Computed values

diamond (C), O_C-O_C pair, global-minimum configuration found for each charge state / HSE06 hybrid DFT / relaxation volume ΔV_rel of the +1 charge state, Fermi energy at the valence band edge: 4.2 Å3 / relaxation volume of the defect with charge +1, electron chemical potential at the CBM: 5.0 Å3 / minimum dE_f/dε over defect orientations for biaxial tensile strain in the (001) plane, q = +1, EF at the VBM: -283 meV/% / largest (most positive) strain derivative of the formation energy among defect orientations, (001) biaxial tension, charge state +1, Fermi level at the valence band maximum: -81 meV/% / strain derivative of the defect formation energy for uniaxial stress along [110] (tensile strain positive), charge state +1, EF at the VBM, minimum over defect orientations: -167 meV/% / maximum strain derivative of the defect formation energy over orientations, uniaxial tension along [110], charge state +1, Fermi level at the VBM: 85 meV/%
wurtzite GaN in P63mc, Ge on Ga's site next to O on N's site, in its lowest form at each charge / r2SCAN meta-GGA (remark: the pair may not be bound; not checked against measurements) / relaxation volume ΔV_rel of the +2 charge state, Fermi energy at the valence band edge: 1.8 Å3 / relaxation volume of the defect with charge +2, electron chemical potential at the CBM: 13.2 Å3 / dE_f/dε_∥ ((001) biaxial strain, tension positive, charge state +2, EF = E_VBM): -96 meV/% / rate of change of formation energy with axial tensile strain, stress applied along [100] only, charge +2, electron chemical potential at the valence band maximum: -32 meV/%
C54 TiSi2 in Fddd, Ni on Ti's site / RPBE (remark: not checked against measurements) / trace of the relaxation volume tensor: -4.7 Å3 / formation energy sensitivity to equibiaxial tensile strain in the (001) plane, ∂E_form/∂ε: 73 meV/% / formation energy change per unit tensile strain under [100] uniaxial stress: 54 meV/%
Si, B_i center, at the lowest point of the migration energy curve / DFT (PBEsol) (remark: a rival form or path lies close; the same calculation in r2SCAN missed its lab check) / relaxation volume ΔV_rel of the +1 charge state, Fermi energy at the valence band edge: -4.5 Å3 / relaxation volume of the defect with charge +1, electron chemical potential at the CBM: -7.5 Å3
CoSi2 in Fm-3m, Co_i center, most stable open-site configuration found, dumbbells excluded / r2SCAN meta-GGA / relaxation volume V_rel calculated with a supercell of 96 lattice sites: 2.8 Å3 / net atomic charge of interstitial Co from Bader analysis: -0.16 e
3C-SiC in F-43m, B on C's site next to B on Si's site, in its lowest form at each charge / DD-r2SCAN (remark: not checked against measurements) / relaxation volume ΔV_rel of the +1 charge state, Fermi energy at the valence band edge: -0.4 Å3 / relaxation volume of the defect with charge +1, electron chemical potential at the CBM: -0.7 Å3 / minimum dE_f/dε over defect orientations for biaxial tensile strain in the (001) plane, q = +1, EF at the VBM: -21 meV/% / largest (most positive) strain derivative of the formation energy among defect orientations, (001) biaxial tension, charge state +1, Fermi level at the valence band maximum: 22 meV/% / strain derivative of the defect formation energy for uniaxial stress along [110] (tensile strain positive), charge state +1, EF at the VBM, minimum over defect orientations: -33 meV/% / maximum strain derivative of the defect formation energy over orientations, uniaxial tension along [110], charge state +1, Fermi level at the VBM: 30 meV/%
GaAs, Cl_i center, at the lowest point of the migration energy curve / HSE06 hybrid DFT (remark: a rival form or path lies close; the same calculation in r2SCAN missed its lab check) / relaxation volume ΔV_rel of the +1 charge state, Fermi energy at the valence band edge: 26.6 Å3 / relaxation volume of the defect with charge +1, electron chemical potential at the CBM: 45.4 Å3
alpha-Al2O3 in R-3c, Pd on Al's site, in its lowest form at each charge / r2SCAN meta-GGA (remark: not checked against measurements) / V_rel (q = 0): 7.7 Å3
orthorhombic NiSi in Pnma, V_Ni-Ru_Ni pair, at the lowest point of the migration energy curve / DFT (PBEsol) (remark: a rival form or path lies close; not checked against measurements) / trace of the relaxation volume tensor: 1.0 Å3
cubic Y2O3 in Ia-3, Hf_Y center, global-minimum configuration found for each charge state / HSE06 hybrid DFT (remark: not checked against measurements) / V_rel (q = 0): -4.9 Å3
c-In2O3, H_i-C_O pair, global-minimum configuration found for each charge state / HSE06 hybrid DFT (remark: not checked against measurements) / relaxation volume ΔV_rel of the +1 charge state, Fermi energy at the valence band edge: 9.1 Å3 / relaxation volume of the defect with charge +1, electron chemical potential at the CBM: 15.1 Å3 / minimum dE_f/dε over defect orientations for biaxial tensile strain in the (001) plane, q = +1, EF at the VBM: -197 meV/% / largest (most positive) strain derivative of the formation energy among defect orientations, (001) biaxial tension, charge state +1, Fermi level at the valence band maximum: 81 meV/% / strain derivative of the defect formation energy for uniaxial stress along [110] (tensile strain positive), charge state +1, EF at the VBM, minimum over defect orientations: -124 meV/% / maximum strain derivative of the defect formation energy over orientations, uniaxial tension along [110], charge state +1, Fermi level at the VBM: 42 meV/%
zinc-blende SiGe, V_Si center, alloy with ordered site occupancies, energetically preferred defect structure taken separately for each charge / r2SCAN meta-GGA (remark: the spin is unsure; not checked against measurements) / relaxation volume ΔV_rel of the -1 charge state, Fermi energy at the valence band edge: -11.7 Å3 / relaxation volume of the defect with charge -1, electron chemical potential at the CBM: -8.9 Å3 / dE_f/dε_∥ ((001) biaxial strain, tension positive, charge state -1, EF = E_VBM): 80 meV/% / strain derivative of the defect formation energy for uniaxial stress along [110] (tensile strain positive), charge state -1, EF at the VBM, minimum over defect orientations: 34 meV/% / maximum strain derivative of the defect formation energy over orientations, uniaxial tension along [110], charge state -1, Fermi level at the VBM: 44 meV/%
ZrSi2 in Cmcm, Ge_Zr center / r2SCAN meta-GGA / relaxation volume V_rel calculated with a supercell of 216 lattice sites: 5.1 Å3 / shortest defect–Si distance: 2.56 Å / Δr(Ge), displacement of the defect atom from the site centre: 0.50 Å / Q_Bader(Ge), defect atom: 0.03 e
IrAl in Pm-3m, V_Ir at the (110) APB, 1/2[1-11] shift, after a sideways translation away from the ideal geometry / r2SCAN meta-GGA / relaxation volume far from the fault: -5.4 Å3
AlN, Ca_Al center, global-minimum configuration found for each charge state / HSE06 hybrid DFT (remark: not checked against measurements) / relaxation volume ΔV_rel of the -1 charge state, Fermi energy at the valence band edge: 12.7 Å3 / relaxation volume of the defect with charge -1, electron chemical potential at the CBM: 5.7 Å3 / dE_f/dε_∥ ((001) biaxial strain, tension positive, charge state -1, EF = E_VBM): -396 meV/% / rate of change of formation energy with axial tensile strain, stress applied along [100] only, charge -1, electron chemical potential at the valence band maximum: -141 meV/%
Ti2AlC in P6_3/mmc, bound B–vacancy pair, with the vacancy on the Al site,, boron with 4 Al and 4 Ti in its coordination shell / r2SCAN meta-GGA (remark: rough, from a coarse k-mesh) / trace of the relaxation volume tensor: -8.4 Å3
Ni3Si in Pm-3m, diffusion of interstitial C, at the highest-energy saddle point for 3D diffusion, C coordinated by 4 Ni / r2SCAN meta-GGA (remark: rough, from a coarse k-mesh) / trace of the relaxation volume tensor: 11.4 Å3
HfZrO4 in Pc, Be_i center, atomically ordered alloy, minimum-energy site along the migration pathway / r2SCAN meta-GGA (remark: a rival form or path lies close; not checked against measurements) / relaxation volume ΔV_rel of the +2 charge state, Fermi energy at the valence band edge: 4.3 Å3 / relaxation volume of the defect with charge +2, electron chemical potential at the CBM: 8.4 Å3
Mo, Zr_Mo center / RPBE (remark: the same calculation in PBEsol missed its lab check) / trace of the relaxation volume tensor: 5.0 Å3 / formation energy sensitivity to equibiaxial tensile strain in the (110) plane, ∂E_form/∂ε: -86 meV/% / formation energy change per unit tensile strain under [100] uniaxial stress: -38 meV/%
CuAu-I ordered InGaAs2 in P-4m2, vacancy of Ga next to interstitial H, an ordered alloy, in its lowest form at each charge / DD-r2SCAN (remark: not checked against measurements) / relaxation volume ΔV_rel of the -1 charge state, Fermi energy at the valence band edge: -4.2 Å3 / relaxation volume of the defect with charge -1, electron chemical potential at the CBM: -20.1 Å3 / dE_f/dε_∥ ((001) biaxial strain, tension positive, charge state -1, EF = E_VBM): 4 meV/% / min. dE_f/dε over orientations (uniaxial stress ∥ [100], tetragonal cell, tensile ε > 0, q = -1, EF = E_VBM): -6 meV/% / strain coefficient of the formation energy (tension positive) for uniaxial loading along [100] of the tetragonal cell with free lateral relaxation, most positive over orientations, charge -1, Fermi level at EV: 10 meV/%
alpha-quartz GeO2 in P3_121, Li_i center, at the lowest point of the migration energy curve / r2SCAN meta-GGA (remark: not checked against measurements) / relaxation volume ΔV_rel of the +1 charge state, Fermi energy at the valence band edge: 6.8 Å3 / relaxation volume of the defect with charge +1, electron chemical potential at the CBM: 13.5 Å3
m-ZrO2, Ca_Zr center, global-minimum configuration found for each charge state / r2SCAN meta-GGA (remark: not checked against measurements) / relaxation volume ΔV_rel of the -2 charge state, Fermi energy at the valence band edge: 9.1 Å3 / relaxation volume of the defect with charge -2, electron chemical potential at the CBM: 8.8 Å3 / dE_f/dε_∥ ((001) biaxial strain, tension positive, charge state -2, EF = E_VBM): -197 meV/% / rate of change of formation energy with axial tensile strain, stress applied along [100] only, charge -2, electron chemical potential at the valence band maximum: -117 meV/%
quartz (SiO2) in P3_221, H_i-C_O pair, global-minimum configuration found for each charge state / DD-r2SCAN (remark: not checked against measurements) / V_rel (q = 0): 10.9 Å3
Ge, O_i-V_Ge pair, global-minimum configuration found for each charge state / r2SCAN meta-GGA / relaxation volume ΔV_rel of the -1 charge state, Fermi energy at the valence band edge: -10.7 Å3 / relaxation volume of the defect with charge -1, electron chemical potential at the CBM: -18.1 Å3 / minimum dE_f/dε over defect orientations for biaxial tensile strain in the (001) plane, q = -1, EF at the VBM: -3 meV/% / largest (most positive) strain derivative of the formation energy among defect orientations, (001) biaxial tension, charge state -1, Fermi level at the valence band maximum: 192 meV/% / strain derivative of the defect formation energy for uniaxial stress along [110] (tensile strain positive), charge state -1, EF at the VBM, minimum over defect orientations: -1 meV/% / maximum strain derivative of the defect formation energy over orientations, uniaxial tension along [110], charge state -1, Fermi level at the VBM: 132 meV/%